Simulation summary

When La2RhGa (Amm2) is calculated with OFR2, the volume is 25 Å³/atom.
When Ga2Al2As3Sb (Cmm2) is calculated with M11-L, the calculated band gap is 1.1 eV.
We ran DFT-r2SCAN on In₃Ga₃Sb₂P₄ (Cm) (biaxial ε∥ = +1.6%, (001) plane) and found that its lowest optical phonon at the zone centre (negative if imaginary) is 37.72 cm⁻¹.
When Cr₄Mg (I4/m) is calculated with DFT-HSE06, the lowest optical phonon at the zone centre (negative if imaginary) is 157.1 cm⁻¹.